{"formula": "C (carbon)", "sg": "Fd-3m, cubic", "case": "Si_C-N_C complex, Cs-symmetric defect, net charge 0", "xc": "r2SCAN meta-GGA", "⟨d(N–C)⟩ over 2 C neighbors of the defect N [Å]": 1.437, "total spin moment m_spin [μB]": 1}